Computed values

FeCo2Ni2 (space group I4mm), Au substituting for Ni (next to 4 Fe and 8 Ni), 25% Au by PBEsol+SOC => density of states within about 0.4 eV of the Fermi level 1.033 states/eV per atom, net spin moment of the cell 13.45 μB, largest spin moment on one atom 2.652 μB, largest orbital moment on one atom, in size 0.070 μB
Fe3Co (space group P4/nmm) by EAM (force field) => elastic constant C44 123.3 GPa, Poisson's ratio (Hill average) 0.317, longitudinal speed of sound in a polycrystal 5.845 km/s, transverse speed of sound in a polycrystal 3.028 km/s, elastic Debye temperature 446.6 K